Mo(acac)3 adsorbed on Mo(110) precovered with 4.6 CH3 per nm², 1.75 nm² cell, acac: acetylacetonate / rev-vdW-DF2 / shortest bond from adsorbate Mo to surface Mo: 2.59 Å / closest C(ads)–Mo(surf) contact: 2.37 Å / closest H(ads)–Mo(surf) contact: 2.03 Å / closest O(ads)–Mo(surf) contact: 2.07 Å / C–H bond length in the adsorbate: 1.15 Å / longest C-C bond length in the adsorbate: 1.52 Å